Simulation summary

We ran r2SCAN+SOC on Hf3Zr3AuSn (space group R3) (remark: doubtful: it includes the strain energy of another functional's geometry) and found that its ΔH_mix relative to Zr6AuSn (Pm-3) and Hf6AuSn (Pm-3) is 4.003 meV/atom.